Calculations on Co incorporated on the Ir sublattice (Co_Ir) (next to 6 Ga and 7 Ir) in Ir₂Ga [P2/m] (1 of 16 replaced) with DFT-PBEsol yield an electronic density of states near the Fermi level (within about 0.4 eV) of 0.617 states/eV per atom. With WC, we obtain for Pt₄Cu₃ [R3] an electronic density of states near the Fermi level (within about 0.4 eV) of 0.804 states/eV per atom. With DFT-r2SCAN, we obtain for Ta incorporated on the vanadium sublattice (Ta_V) (10-fold site) in VNi [Pnma] (1 of 16 replaced) an electronic density of states near the Fermi level (within about 0.4 eV) of 0.952 states/eV per atom. With DFT (LDA), we obtain for Pt₂PdSe₆ [P3̄1m] an electronic density of states near the Fermi level (within about 0.4 eV) of 0.296 states/eV per atom. With DFT-r2SCAN, we obtain for a neutral vacancy on the Nb sublattice (V_Nb) in KBa₃Nb₄O₁₂ [P4/mmm] (40 atoms per supercell) an electronic density of states near the Fermi level (within about 0.4 eV) of 0.105 states/eV per atom. Calculations on a neutral Ca vacancy in CaCuAs [P-6m2] (24-atom cell) with DFT (LDA) yield an electronic density of states near the Fermi level (within about 0.4 eV) of 0.284 states/eV per atom. With DFT-HSE06, we obtain for a neutral vacancy on the In sublattice (V_In) (site 3 of 3) in In₅Sn₂Bi₄ [P2/m] (33 atoms per supercell) an electronic density of states near the Fermi level (within about 0.4 eV) of 0.428 states/eV per atom. With DFT-HSE06, we obtain for RuRh4 [C2/m] an electronic density of states near the Fermi level (within about 0.4 eV) of 0.879 states/eV per atom. Calculations on Cu substituting for Rh in Ti5Rh3 [Im-3m] (1 in 12) with rMS-RPBEl yield an electronic density of states near the Fermi level (within about 0.4 eV) of 1.067 states/eV per atom. With WC, we obtain for ZrGaAl₂ [P4/mmm] an electronic density of states near the Fermi level (within about 0.4 eV) of 0.443 states/eV per atom. Calculations on a neutral vacancy on the Pt sublattice (V_Pt) (12-fold site) in Pt₅InBi [P4/mmm] (28 atoms per supercell) with DFT-r2SCAN yield an electronic density of states near the Fermi level (within about 0.4 eV) of 0.391 states/eV per atom. With DFT-r2SCAN, we obtain for VPd₂NiGe₂ [P4̄m2] an electronic density of states near the Fermi level (within about 0.4 eV) of 0.638 states/eV per atom, a spin polarisation of the electronic states near the Fermi level of -26.32 % and a max. atomic spin moment m_s of 1.891 μB. Calculations on Gd incorporated on the La sublattice (Gd_La) in La₂Ni₉Si [Cmmm] (1 of 6 replaced) with DFT-PBEsol yield an electronic density of states near the Fermi level (within about 0.4 eV) of 0.934 states/eV per atom, a spin polarisation of the electronic states near the Fermi level of 0.89 %, a total spin moment m_s of the cell of 6.904 μB and a max. atomic spin moment m_s of 6.950 μB. Calculations on TaSn₂S₄Se₂ [C2/m] with vdW-DF yield an electronic density of states near the Fermi level (within about 0.4 eV) of 0.265 states/eV per atom. Calculations on WMo₂VS₈ [P6̄m2] with rVV10 yield an electronic density of states near the Fermi level (within about 0.4 eV) of 0.149 states/eV per atom, a spin polarisation of the electronic states near the Fermi level of -32.65 % and a max. atomic spin moment m_s of 0.765 μB. With TPSS, we obtain for a neutral Fe-on-Ru antisite in RuFe2Al3 [P4/mmm] (24-atom cell) an electronic density of states near the Fermi level (within about 0.4 eV) of 0.789 states/eV per atom, a spin polarisation of the electronic states near the Fermi level of -47.46 %, a total spin moment m_s of the cell of 13 μB and a max. atomic spin moment m_s of 1.638 μB. Calculations on W incorporated on the Zr sublattice (W_Zr) (next to 4 Hf, 4 Zn and 4 Zr) in HfZr₄Zn₃ [P4/mmm] (1 of 16 replaced) with DFT-r2SCAN yield an electronic density of states near the Fermi level (within about 0.4 eV) of 0.775 states/eV per atom. With DFT-PBEsol, we obtain for InBi [I4/m] an electronic density of states near the Fermi level (within about 0.4 eV) of 0.515 states/eV per atom. Calculations on a neutral S-on-W antisite defect (S_W) (site 2 of 3) in NbW₃S₇Se [P3m1] (36 atoms per supercell) with r²SCAN+D3(BJ) yield an electronic density of states near the Fermi level (within about 0.4 eV) of 0.248 states/eV per atom. With optB88-vdW, we obtain for Rh incorporated on the Ir sublattice (Rh_Ir) in VMnIr₂ [P4/mmm] (1 of 16 replaced) (remark: doubtful) an electronic density of states near the Fermi level (within about 0.4 eV) of 0.890 states/eV per atom, a spin polarisation of the electronic states near the Fermi level of -31.58 %, a total spin moment m_s of the cell of 13.83 μB and a max. atomic spin moment m_s of 2.468 μB. Calculations on Pt substituting for Fe in Nb2FeRh9 [P4/mmm] (1 in 4) with DFT-r2SCAN yield an electronic density of states near the Fermi level (within about 0.4 eV) of 0.744 states/eV per atom, a spin polarisation of the electronic states near the Fermi level of 2.51 %, a total spin moment m_s of the cell of 11.94 μB and a max. atomic spin moment m_s of 3.375 μB. With DFT-PBEsol, we obtain for a neutral Ti-on-Sn antisite in TiPt6Sn [P4/mmm] (32-atom cell) an electronic density of states near the Fermi level (within about 0.4 eV) of 0.500 states/eV per atom. With DFT (LDA), we obtain for V₁₁Co [Immm] an electronic density of states near the Fermi level (within about 0.4 eV) of 1.297 states/eV per atom. Calculations on Zr15TaAu4C8As4 [P3m1] with LAK yield an electronic density of states near the Fermi level (within about 0.4 eV) of 0.478 states/eV per atom.